Calculated properties

## quartz-type GeO2, under +2.25% shear between [1-100] and [11-20]
DFT-r2SCAN results
total energy per atom referenced to zero strain: 0.416 meV/atom
τ: 0.436 GPa

## Al3As4Ga5Sb4 (Amm2, No. 38)
PET-OMat-S (machine-learned potential) results
remark: without LO-TO splitting
highest Γ-point phonon frequency: 331 cm^-1

## Ba2Zn2SiPb (P-6m2)
DFT-PBEsol results
elastic stiffness coefficient c33: 58.03 GPa
elastic stiffness coefficient c44: 26.61 GPa
VRH Poisson's ratio: 0.242
longitudinal sound velocity vl (polycrystalline): 3.539 km s⁻¹
transverse elastic wave velocity in the polycrystal: 2.065 km s⁻¹
Debye temperature (elastic): 222.2 K

## Y2PdNiAl4 (Amm2)
DFT-r2SCAN results
computed VBM–CBM gap: 0.0 eV

## In2Al2PAs3 (Pmm2)
MACE-MPA-0 (machine-learned potential) results
E_f: -0.4 eV per atom

## CaScLi2Ga2 (P-3m1), +4.5% biaxial strain in the (0001) plane
DFT-PBEsol results
lowest zone-centre optic mode frequency (negative when imaginary): 70.91 cm^-1

## Mg3S2SeTe3Zn3 (Cm, No. 8)
DFT-HSE06 results
computed Eg (direct): 2.447 eV

## Cd2OS (P3m1, No. 156), under 1.5 GPa pressure
SevenNet-l3i5 (machine-learned potential) results
mean atomic volume: 21 Å³ per atom

## Al2Co3Ge (P4/mmm, No. 123)
DFT (LDA) results
mean atomic volume: 11 Å³ per atom

## Sc2AuZnSi2 (P-6m2)
DFT-r2SCAN results
remark: without LO-TO splitting
highest Γ-point phonon frequency: 360 cm^-1

## Pb2Rh (I4/mcm, No. 140)
PBEsol+DMFT results
largest long-lived d-shell local moment in the paramagnetic state: 0.069 μ_B
maximum equal-time d-shell moment: 1.162 μ_B
quasiparticle mass enhancement: 1.084

## MgY2Ag (P4/mmm)
LAK results
E_f: -0.2 eV per atom

## Ga2SSeTe2Zn (P1, No. 1)
DFT-PBEsol results
mean atomic volume: 26 Å³ per atom

## Ge3HfO8 (Cmmm, No. 65)
DFT-r2SCAN results
mean atomic volume: 10 Å³ per atom

## Sc2Te4Zr (Cmmm, No. 65)
DFT-PBEsol results
E_f: -1.1 eV per atom

## CaLiSb (I4/mmm)
DFT-HSE06 results
remark: without LO-TO splitting
highest Γ-point phonon frequency: 305 cm^-1

## TaCo2Al (Fm-3m), -1.5% uniaxial strain along [110]
DFT-r2SCAN results
mean atomic volume: 13 Å³ per atom

## Ce3CrN (Pm-3m, No. 221)
MACE-MPA-0 (machine-learned potential) results
modulus of rigidity (Hill average): 31.57 GPa
VRH Young's modulus: 81.66 GPa
elastic stiffness coefficient c11: 112.9 GPa
elastic stiffness coefficient c12: 42.38 GPa
elastic stiffness coefficient c44: 29.31 GPa
VRH Poisson's ratio: 0.293

## As4BeGeMgSi (I-4, No. 82), lattice fixed to that of MnBeGeSiAs4
DFT-PBEsol results
lowest zone-centre optic mode frequency (negative when imaginary): 74.30 cm^-1

## AuGeIn2Sr (I4mm, No. 107)
DFT-HSE06 results
lowest zone-centre optic mode frequency (negative when imaginary): 57.12 cm^-1

## AsCuLa (P6_3/mmc, No. 194)
DFT-PBEsol results
elastic stiffness coefficient c33: 136.5 GPa
elastic stiffness coefficient c44: 62.02 GPa
VRH Poisson's ratio: 0.243
longitudinal sound velocity vl (polycrystalline): 4.882 km s⁻¹
transverse elastic wave velocity in the polycrystal: 2.843 km s⁻¹
Debye temperature (elastic): 341.9 K

## CdGe2MgP4 (I-4, No. 82)
BEEF-vdW results
mean atomic volume: 23 Å³ per atom

## kesterite Cu2GeS4Zn (I-4, No. 82)
DFT-PBEsol results
lowest zone-centre optic mode frequency (negative when imaginary): 80.50 cm^-1

## O4SbW (Pnc2, No. 30), lattice fixed to that of WBiO4
HSE12s results
computed VBM–CBM gap: 0.0 eV